PBEsol on HSE06 geometries run on rutile germanium dioxide (P42/mnm, No. 136), ruthenium on the germanium site (Ru(Ge)), charge +1, spin 3/2, about D2h symmetry, nucleus: Ru with 6 O at 1.91 to 1.94 Å, part of the defect and with the most spin (remark: not checked against measurements; not a gapped ground state in this method) finished: ¹⁰¹Ru nuclear quadrupole coupling constant e²qQ/h = 44.6 MHz
PBEsol on HSE06 geometries run on rutile (titanium dioxide), ruthenium on the titanium site (Ru(Ti)), charge +3, spin 1/2, about Cs symmetry, nucleus: Ru with 6 O at 1.74 to 2.13 Å, part of the defect and with the most spin (remark: not checked against measurements) finished: ¹⁰¹Ru nuclear quadrupole coupling constant e²qQ/h = 263 MHz